Calculated properties

Crystal, Case, Functional, Defect formation energy [eV]
D03-type AlV3, "neutral vanadium-on-aluminum antisite, 32-atom cell, V-rich", MACE-MPA-0 (machine-learned potential), -0.32